We ran r²SCAN on the (100) surface plane of SrAu2SnS4 (I222) (12.9 Å film) and found that its mean distance to the closest neighbouring atom is 2.395 Å, its separation of the film's two opposite outermost atomic planes is 13.35 Å and its closest atom–atom distance is 2.262 Å.

We ran GGA-PBEsol on the (110) surface plane of RbSb2 (C2/m) (4.0 Å film) and found that its mean distance to the closest neighbouring atom is 3.005 Å, its separation of the film's two opposite outermost atomic planes is 2.892 Å and its closest atom–atom distance is 2.749 Å.

We ran HSE on the (11-20) surface plane of LaYCu2O4 (P-3m1) (3.7 Å film) and found that its mean distance to the closest neighbouring atom is 1.886 Å, its separation of the film's two opposite outermost atomic planes is 2.036 Å and its closest atom–atom distance is 1.787 Å.

When the (100) surface plane of BaAuZn2Si (I4mm) (4.4 Å film) is calculated with r²SCAN, the mean distance to the closest neighbouring atom is 2.613 Å, the separation of the film's two opposite outermost atomic planes is 2.506 Å and the closest atom–atom distance is 2.432 Å.